Simulation summary

amorphous phase of In-Ga-Zn-O with 1:1:2 cation stoichiometry, O atom (bonded to 2 Ga and 1 Zn; 2.86 Å from the defect) at interstitial H (charge -1; as H on metal; nearest metals Ga at 1.7 Å, Zn at 1.8 Å, Zn at 2.3 Å, Ga at 2.4 Å and Ga at 3.5 Å) by r²SCAN (remark: not checked against measurements; a learned potential made the glass; usually not the lowest form at this charge; without the cell's charged background, about 0.2 eV higher per unit of positive charge; with the core hole its sign may differ) => O 1s XPS binding energy shift (initial-state approximation) referenced to the mean of all O sites in the defect-free film 0.03 eV, initial-state O 1s core-level binding energy shift relative to the same atom in the defect-free structure -0.03 eV
Si0.5Ge0.5(100) slab with one Si-bound OH and one Ge-bound H per dimer, alternating between the two sides of the row, C atom (in C3H9Si; bonded to 3 H and Si; one of 3 alike) of reacted SiHMe3 (split into C3H10OSi (with OH from the slab, with no bond to the surface) and H (on Si)), adsorbate coverage of 0.82 per nm² by PBEsol ΔSCF on r²SCAN+rVV10 geometries (remark: not checked against measurements; one random arrangement of the alloy; other products may be lower) => core-level C 1s binding-energy shift (relative to C bonded to 3 H and Si in gaseous SiHMe3) -1.28 eV
diamond (C), S–N complex (S_C–N_C), charge +2, spin 1/2, about C3v symmetry, nucleus: C with 3 C at 1.52 to 1.53 Å and 1 S at 1.68 Å, 2.95 Å from the atom with the most spin, mean of 3 alike by r²SCAN on HSE06 geometries (remark: in a test radical the isotropic part was over 25% off the all-electron value) => isotropic HFCC for ¹³C -6.88 MHz, b(¹³C) (where A∥ = a + 2b) 1.52 MHz
α-Al2O3 in R-3c, F–C complex (F_O–C_O), charge state -3, C1 symmetry by r²SCAN => mean bond length d_C–Al from the defect C to its 3 nearest Al atoms (80-atom host supercell, 1×1×1 k-mesh) 1.908 Å, shortest defect bond length d_F-Al from a single-k-point calculation in the 80-site supercell 1.781 Å, total spin magnetic moment 0 μ_B